Simulation summary

* gas-phase dissociation MoCl4(NCMe) → MoCl3(NCMe) + Cl, NCMe: acetonitrile: ωB97M-V//ωB97X-D3(BJ) (remark: not checked against measurements) bond dissociation energy at 0 K 3.35 eV
* Cl atom loss from gaseous SiF2Cl2 to form SiF2Cl: PBE0-D3(BJ)//ωB97X-D3(BJ) (remark: not checked against measurements) bond dissociation energy at 0 K 4.80 eV
* gas-phase dissociation AsEt3 → AsEt2 + C2H5: PBE0-D3(BJ)//ωB97X-D3(BJ) (remark: not checked against measurements) bond dissociation energy at 0 K 2.55 eV
* Br atom loss from gaseous WCl2Br to form WCl2: PBE0-D3(BJ)//ωB97X-D3(BJ) (remark: not checked against measurements; a ground state's spin is unsure) bond dissociation energy at 0 K 3.82 eV